Computed values

r2SCAN+SOC run on In₃AuAs₂Te₂ (space group P-4m2, no. 115), +4.5% [110]/[001] shear strain finished: total energy per atom referenced to zero strain = 5.418 meV per atom, σ_shear = 1.256 GPa
GFN1-xTB (tight binding) run on ordered AlP₀.₅As₀.₂₅Sb₀.₂₅ (space group Amm2, no. 38), +1.5% (001) biaxial strain finished: total energy per atom referenced to zero strain = 2.614 meV per atom, average in-plane stress (tensile positive) = 1.245 GPa
r²SCAN run on SiO2 (space group P6322), +2.4% uniaxial strain along [0001], other dimensions held finished: total energy per atom referenced to zero strain = 7.003 meV per atom, axial stress under uniaxial loading (tensile positive) = 5.944 GPa
rVV10 run on MoSSe (space group Cm, no. 8), (100) biaxial strain, ε∥ = +2.25%, ε⊥ = 0 finished: total energy per atom referenced to zero strain = 13.83 meV per atom, average in-plane stress (tensile positive) = 4.728 GPa
r2SCAN+D4 run on Ga₃B₄P₇ (space group I-4m2, no. 119), -2% (100) biaxial strain finished: total energy per atom referenced to zero strain = 12.03 meV per atom, average in-plane stress (tensile positive) = -6.631 GPa
PBEsol run on scandium orthoaluminate (space group P2₁/m, no. 11), +1.5% (100) biaxial strain finished: total energy per atom referenced to zero strain = 3.938 meV per atom, average in-plane stress (tensile positive) = 3.538 GPa
PBEsol run on CuBa₂O₂F (space group R-3m, no. 166), (0001) biaxial strain, ε∥ = +2%, ε⊥ = 0 finished: total energy per atom referenced to zero strain = 6.779 meV per atom, average in-plane stress (tensile positive) = 2.468 GPa
MACE-MPA-0 (machine-learned potential) run on Lu₂Ba₂O₅ (space group P4/mmm, no. 123), -3% (001) biaxial strain finished: total energy per atom referenced to zero strain = 24.53 meV per atom, average in-plane stress (tensile positive) = -7.642 GPa